First-principles data

ωB97M-V//ωB97X-D3(BJ) predicts that gaseous FeCpMe(CO)2⁻ (anion of: dicarbonyl(cyclopentadienyl)(methyl)iron) has a spin degeneracy of the electronic ground state of 2.